Simulation summary

In2Ga3Al3As8 in P3m1, -2.4% biaxial strain in the (10-10) plane by DFT (r2SCAN) => energy relative to the unstrained cell 13.39 meV/atom, mean in-plane stress, positive in tension -3.733 GPa
Ru4FeAl3 in P4/mmm, -2.25% uniaxial strain along [001], other dimensions held by PET-OMat-S (machine-learned potential) => energy relative to the unstrained cell 6.850 meV/atom, uniaxial stress, positive in tension -7.547 GPa
LuNi5 in P6/mmm, +3% uniaxial strain along [0001], other dimensions held by hybrid DFT (HSE06) (remark: doubtful) => energy relative to the unstrained cell 9.053 meV/atom, uniaxial stress, positive in tension 6.887 GPa
FePt3 in I4/mmm, -0.75% biaxial strain in the (001) plane by EAM (force field) => energy relative to the unstrained cell 1.174 meV/atom, mean in-plane stress, positive in tension -1.819 GPa
Sn2Ge2Si3 in R3m, -1.6% biaxial strain in the (0001) plane by DFT (PBEsol) => energy relative to the unstrained cell 6.305 meV/atom, mean in-plane stress, positive in tension -2.540 GPa
GaAl3As4 in R3m, -3% biaxial strain in the (0001) plane, other dimensions held by WC => energy relative to the unstrained cell 24.18 meV/atom, mean in-plane stress, positive in tension -5.979 GPa
WZ AlAs, +2% uniaxial strain along [0001], other dimensions held by GFN1-xTB (tight binding) => energy relative to the unstrained cell 3.492 meV/atom, uniaxial stress, positive in tension 2.533 GPa
4BS (Pb5SO8), +2% biaxial strain in the (001) plane by DFT (r2SCAN) => energy relative to the unstrained cell 2.244 meV/atom, mean in-plane stress, positive in tension 0.977 GPa